Calculated properties

Task: estimate the r2SCAN+rVV10 result for the reaction AlH3(NMe3) → AlH3* + NMe3 (AlH3(NMe3) = trihydrido(trimethylamine)aluminium) on methyl-terminated amorphous SiO₂ with residual OH (2.8 Si-CH₃ and 1.4 OH per nm²), a model of SiOCH (supercell area of 1.45 nm²) (remark: one patch of a glass that a learned potential made; the slab may have a lower form).
Answer: final-state (FS) bond length of the new Al–O bond 1.98 Å

Task: estimate the r2SCAN+rVV10 result for the reaction (O)2AlMe* + H2O → (O)2Al(OH)* + CH4 (co-reactant's ligand exchange; following O-H* + AlMe3 → O-AlMe2* + CH4 and then O-H* + O-AlMe2* → (O)2AlMe* + CH4; the grafted Al is bonded to one Al, two O and one OH of the surface) on hydroxylated α-Al2O3(0001), with 15.3 bridging OH per nm² (1.37 nm² cell).
Answer: formed Al-O bond length in the final state (FS) 1.70 Å and formed H-O bond length in the final state (FS) 0.96 Å